Calculated properties

Cu2CdSiS4 [I-42m, No. 121] / r²SCAN+rVV10 / heat of formation: -0.65 eV atom⁻¹
EuY2Sc2HfO8(O2)2 [Cm, No. 8] / r2SCAN / heat of formation: -3.12 eV atom⁻¹